DFT results

Task: estimate the r2SCAN on HSE06 geometries result for Mn incorporated on the Y sublattice in cubic yttrium sesquioxide in Ia-3 (charge +1, spin 3/2, on the Y site with 6 O at a mean 2.28 Å, about S6 symmetry, nucleus: Mn with 6 O at 1.99 to 2.00 Å, part of the defect and with the most spin).
Answer: net spin on the atom (in its Voronoi cell) 3.016 electrons

Q: What does HSE06 give for Pd incorporated on the Si sublattice in 4H-carborundum (4H polytype, charge 0, spin 1, on the hexagonal site of Si, about Cs symmetry, nucleus: Pd with 4 C at 2.03 to 2.10 Å, part of the defect and with the most spin) (remark: the ground state is unsure)?
A: The net spin on the atom (in its Voronoi cell) is 0.594 electrons, the net s spin on the atom (in its PAW sphere) is -0.003 electrons, the net p spin on the atom (in its PAW sphere) is 0.073 electrons, the net d spin on the atom (in its PAW sphere) is 0.406 electrons and the net f spin on the atom (in its PAW sphere) is 0.001 electrons.